Computed values

1. CoNiCu2 (P4mm), Au substituting for Cu (next to 8 Cu and 4 Ni), under -3.6% of biaxial strain in the (001) plane, 1 in 18: DFT (LDA) lattice parameter along the a axis 2.359 angstrom, c lattice constant 7.392 angstrom, ⟨d<sub>NN</sub>⟩ (dopant site, 12-fold coordination) 2.516 angstrom, relative change in volume per atom 1.284 %
2. Ti3CN2 (Immm), (001) surface, 4.5 Å film: MACE-MPA-0 (machine-learned potential) surface energy 3.00 J m⁻²